Crystal & Space group & Functional & Remark & Result \\
\hline
C7H6FN3O4S2 & P1 & optB88-vdW & doubtful & hole mass (harmonic mean over directions) 6.124 m_e \\
HfAg$_3$KTe$_4$ & P$\bar{4}$3m & DFT-LDA & - & hole mass (harmonic mean over directions) 0.492 m_e \\
Al$_2$GaIn$_3$As$_5$P & Cm & DFT-LDA & - & hole mass (harmonic mean over directions) 0.081 m_e \\
Ag2CdSiS4 & I-42m & MN15-L & - & hole mass (harmonic mean over directions) 0.982 m_e \\
ordered In$_{0.5}$Al$_{0.5}$S & I$\bar{4}$2d & r2SCAN+rVV10 & - & hole mass (harmonic mean over directions) 0.513 m_e; energy relative to the I4/mcm structure 141.8 meV/atom \\
InTlNa$_2$I$_4$ & Imma & DFT-LDA & - & hole mass (harmonic mean over directions) 1.360 m_e \\
YBr$_3$ (yttrium(III) bromide) & Pmmn & r2SCAN meta-GGA & doubtful & hole mass (harmonic mean over directions) 1.697 m_e \\
Al$_6$N$_2$P$_3$As & Cm & r2SCAN meta-GGA & - & hole mass (harmonic mean over directions) 0.381 m_e \\